DFT results

ligand exchange Rh(hfac)(CO)2 + AlCl3 → RhCl(CO)2 + Al(hfac)Cl2 in the gas phase, hfac: hexafluoroacetylacetonate | ωB97X-D3(BJ) | Rh-Cl distance (new bond in the first product): 2.24 Å | Rh-Cl Mayer bond order (new bond in the first product): 0.84 | Hirshfeld charge on the Rh in the first product: 0.27 e | Al-O distance (new bond in the second product): 1.83 Å | Al-O Mayer bond order (new bond in the second product): 1.45 | Hirshfeld charge on the Al in the second product: 0.49 e